Calculated properties

formula; system; method; remark; ²⁷Al Fermi contact coupling A_iso [MHz]; b(²⁷Al) = (A∥ − A_iso)/2 [MHz]
2H-AlN; Be_{Al}–C_{N}, charge -1, spin 1/2, about C3v symmetry, nucleus: Al with 3 N at 1.89 to 1.93 Å and 1 C at 1.90 Å, 1.9 Å from the atom with the most spin, mean of 3 alike; r²SCAN on HSE06 geometries; the isotropic part lacks core polarization; -27.9; 2.13